First-principles data

OsLaSi3 (space group I4mm)
functional: DFT (PBEsol)
volume: 17.9 Å³ per atom

β-gallia (space group C2/m), -1.5% equibiaxial strain in (001)
functional: optB88-vdW
calculated band-gap energy: 2.32 eV
observed: unstrained Ga2O3 (C2/m): band gap 4.9 eV (direct)

RbFr2H3 (space group I4/mmm)
functional: SG4
volume: 30.6 Å³ per atom

NbZr2N (space group P6_3/mmc)
functional: hybrid DFT (HSE06)
density of states within about 0.2 eV of the Fermi energy: 0.710 states/eV per atom